Calculated properties

Pb4TiO6 [Cc] | r²SCAN+rVV10 | density: 8.01 g/cm3 | decomposition energy ΔE_d (compound minus competing phases): 118 meV per atom | cohesive energy: 4.89 eV/atom
Cu3PSSe3 [Cm] | HSE06 | theoretical E_g^dir: 1.51 eV | density: 5.10 g/cm3 | decomposition energy ΔE_d (compound minus competing phases): 15 meV per atom